DFT results

uncovered amorphous HfO2 surface, etch step NF3(g) → 2 F (each on 1 Hf) + NF (on 1 O) (NF3 breaking its N-F bond), 1.19 nm² cell; r²SCAN+rVV10 (remark: one patch of a glass that a learned potential made); ΔZPE of activation from the adsorbed state -0.04 eV; ZPE correction to the transition-state energy (vs. separated reactants) 0.00 eV; zero-point energy correction to the pre-reaction adsorption energy 0.04 eV; zero-point energy correction to the reaction energy, from separated reactants to product 0.01 eV